Simulation summary

manganese(III) bromide in R-3c, No. 167; r2SCAN+U; volume 27.1 Å³ per atom